First-principles data

Compound, Symmetry, Case, Method, Remark, Result
pseudomorphic W on Ag(100), -, -, RPBE, the same calculation in r2SCAN+rVV10 missed its lab check on wetting; a layer relaxed to another structure in this method, "layer 3 addition energy per atom, relative to the equilibrium bulk metal 0.68 eV"
H_i in a-In-Zn-O (In:Zn = 2:1), -, "structure 2, 168 atoms per cell", DD-PBE0 + transition-state theory with r2SCAN prefactors, "a learned potential made the glass; the activation energy is too high, to judge by measurements", "log10(D [cm²/s]) (q = +1, T = 100 °C) -19.1; log10(D [cm²/s]) (q = +1, T = 200 °C) -15.1; log10(D [cm²/s]) (q = +1, T = 300 °C) -12.6; log10(D [cm²/s]) (q = +1, T = 400 °C) -10.9"
P21/c monoclinic Hf₀.₅Zr₀.₅O₂ with 3.12% La and 3.12% Ga cation-site substitution and 1.56% compensating O-site vacancies, -, "cell and ions relaxed to zero stress, single Hf₁₅Zr₁₅LaGaO₆₃ SQS cell", HSE06, not checked against measurements, direction-averaged optical permittivity 4.36
interstitial H near the interface of SiO2 on Si(110), -, "1.5 Å into the Si from interface 1, bonded to 2 Si at charge +1, bonded to 1 Si at charge -1", HSE06, one site in one model; its depth differs with its charge; this method missed its lab check, "disproportionation energy U_eff for 2 D^q → D^(q+1) + D^(q−1), q = 0 -0.59 eV"
P42/nmc ZrO₂ with 6.25 cation% Si layered plane by plane into adjacent cation planes normal to the polar phase's c-axis, -, "relaxed lattice, Zr₃₀Si₂O₆₄ simulation cell", r2SCAN+rVV10, this method missed its lab check, energy relative to the polar o-phase (Pca2_1) -64.3 meV per formula unit
Al2O3/SiO2 on Si(001), -, O atom (bonded to 2 Si at 1.63 to 1.65 Å with an angle of 150°; 1.7 Å from the defect's centre; 0.1 Å into the amorphous SiO2 from the Si/SiO2 interface at the channel's lower face) at a Si dangling bond (backed by two Si and one O) (charge 0; spin moment 1 μB; 0.5 Å into the Si from the Si/SiO2 interface at the channel's lower face) in a stack, HSE06 ΔSCF, atoms' shifts narrowly missed their lab check; one small model of the interface; the mean of any spin-split line, O 1s binding energy shift with respect to the same atom without the defect -0.07 eV
the aqueous reaction H2O + Si(OH)3(CH2Si(OH)3) → Si(OH)3(CH3) + Si(OH)4, -, "undissociated molecules at 1 mol/L in pure water, no explicit solvent", ωB97M-V/C-PCM//B3LYP-D4, checked against only a few measurements, ΔG_rxn at 25 °C -95.8 kJ mol⁻¹
an isolated pair of neutral B and In atoms, -, "lowest electronic state found, classical scattering by the repulsive part of the potential, In striking B at rest, by laboratory energy", scalar-relativistic r2SCAN, not checked against measurements, cross-section for nuclear stopping at an energy of 1162 eV 468 eV Å²; cross-section for nuclear stopping at an energy of 3486 eV 792 eV Å²; cross-section for nuclear stopping at an energy of 11621 eV 1230 eV Å²; cross-section for nuclear stopping at an energy of 34864 eV 1560 eV Å²
F on O's site in amorphous In-Ga-Zn oxide (In:Ga:Zn = 1:3:2), -, "at an O site originally bonded to Ga at 1.82 Å, Zn at 1.99 Å, Zn at 2.00 Å, Zn at 2.02 Å, Fermi level at the conduction band minimum, against ½F2 and ½O2", HSE06 (relaxed in HSE06), a learned potential made the glass; not checked against measurements; one site in one model, energy of formation for charge state +1 -0.57 eV; energy of formation for charge state -1 0.18 eV
aqueous-phase scission of the titanium–oxygen bond in Ti(OH)₂F-OTi(OH)₃ (a molecular model for TiO₂) by HCl, -, "1 M pre-complexed etchant, +3 explicit H2O, new metal-ligand bond forms first", ωB97M-V/SMD//B3LYP-D4, "this method missed its lab check; includes the metal's uptake of water; the metal may hold too few waters; forms with a further bridge, which can be much lower, were left out", "complexation free energy at 25 °C (reactant complex minus separated reactants) -20.4 kJ mol⁻¹; activation free energy from the separated reactants to the first transition state (Ti–Cl bond formation) at 25 °C 11.5 kJ mol⁻¹; Gibbs energy change at 25 °C from the separated reactants to the first intermediate (bond uncleaved, metal bearing a new group other than water) -20.0 kJ mol⁻¹; ΔG of TS2 vs. separated reactants (H transfer, 25 °C) 1.4 kJ mol⁻¹; relative Gibbs energy ΔG of INT2 (bond uncleaved, incoming non-water group bound to the metal, 25 °C, separated reactants as zero) -1.8 kJ mol⁻¹; free energy of the third transition state (Ti-O bond breaking) with respect to the isolated reactants at 25 °C 4.6 kJ mol⁻¹"
alpha-quartz SiO₂, #154, "chromium at the silicon position, charge 0, spin 1, about C2 symmetry, nucleus: Cr with 4 O at 1.74 Å, part of the defect and with the most spin", HSE06, not checked against measurements, ⁵³Cr quadrupole coupling constant 2.39 MHz; electric field gradient asymmetry parameter 0.51
low-density non-crystalline InGaZnO₄ (mass density 5.24 g/cm³), -, "In atom (with a share of the trapped electrons; neighbours O at 2.05, 2.16 and 2.30 Å; nearest metal In at 2.76 Å; 2.13 Å from the defect) at an O vacancy (charge 0; the missing O was bonded to 2 In and 2 Zn; nearest metals In at 2.1 Å, In at 2.1 Å, Zn at 2.5 Å, Zn at 2.6 Å and Ga at 3.7 Å)", LAK on r2SCAN geometries, "such values missed their lab check, which had only other elements; a learned potential made the glass; includes a lasting rearrangement of the glass", QCC C_Q for In-115 -367 MHz; quadrupolar asymmetry parameter η_Q 0.64